GaPtS in P2₁, (100) slab, film 11.0 angstroms in thickness by PBEsol => electron affinity 5.00 eV
AgAlSiTe4 in I-4, neutral Te interstitial, 35-atom cell by optB88-vdW => computed largest eigenvalue gap in the neighborhood of the Fermi level 0.968 eV, computed energy separation between the highest filled and lowest empty states 0.968 eV
Ag₃Pt₂Sc₃ in P31m, neutral N at an interstitial site, supercell of 24 atoms by r2SCAN+SOC => D(E) averaged from about 0.4 eV below to about 0.4 eV above EF 0.483 states/eV per atom
ZrNi2Si3 in C2/m by r2SCAN+SOC => D(E) averaged from about 0.4 eV below to about 0.4 eV above EF 0.363 states/eV per atom
Zr4Ta2C5 in C2/m, (110) surface, 9.3 Å film by PBEsol => D(E) averaged from about 0.2 eV below to about 0.2 eV above EF 0.517 states/eV per atom
CoPdNi in P3m1 by PBEsol => D(E) averaged from about 0.4 eV below to about 0.4 eV above EF 1.195 states/eV per atom, DOS spin polarization near EF -60.32 %, Voigt–Reuss–Hill shear modulus 82.58 GPa, polycrystalline Young's modulus (Hill) 220.0 GPa, elastic stiffness constant C11 353.3 GPa, elastic stiffness constant C12 165.4 GPa
Co₄Fe₂CGe₂, (101) thin film, t_film ≈ 12 Å, surface ∥ parent {111}_cubic, outermost Co → Rh by PBEsol => mean distance to the closest neighbouring atom 1.997 Å, vertical height h between the lowest and highest atoms 11.37 Å, minimum distance d_min from a substitution site to any atom in the rest of the slab 2.022 Å
Al₂GaAs₃ in Pm, Zn at the Al position (site 4 of 4), Zn doping level: 6.25% by r2SCAN => computed largest eigenvalue gap in the neighborhood of the Fermi level 1.712 eV, computed energy separation between the highest filled and lowest empty states 0.000 eV
Zn₂SbPI₂ in Pm by rev-vdW-DF2 => energy at which optical absorption first reaches 10 per micrometre 1.950 eV, optical reflectance for 589 nm light 29.64 %, refractive index at a wavelength of 589 nm 3.254, Im(ñ) at 589 nm 0.636, refractive index at a wavelength of 193 nm 1.482, Im(ñ) at 193 nm 1.638
SrIrPdGa2 in P4/nmm by LDA (remark: doubtful: it includes the strain energy of another functional's geometry) => ΔHf -0.65 eV atom⁻¹
IrCuS₂ in P2/m by vdW-DF2 => computed minimum direct band gap 0.452 eV
Co2PtNiCu4 in P3m1 by PBEsol => compression modulus 202 GPa
Cu₄Sc₃Si₄ in C2/m, neutral Cu-site vacancy, supercell of 33 atoms by HSE06 => D(E) averaged from about 0.4 eV below to about 0.4 eV above EF 0.222 states/eV per atom
KTaO3 in R-3 by PBEsol => lattice parameter along the a axis 5.431 Å, c 17.70 Å
ordered Sn₀.₅Ge₀.₂₅Si₀.₂₅O₂ in P2/m by GW (G₀W₀@r2SCAN) => computed band gap Eg 3.90 eV
ZnLaSbS in R3̄m, Sc at the La position, substituted fraction x = 1/8 by AM05 (remark: doubtful: it includes the strain energy of another functional's geometry) => substitutional energy 1.15 eV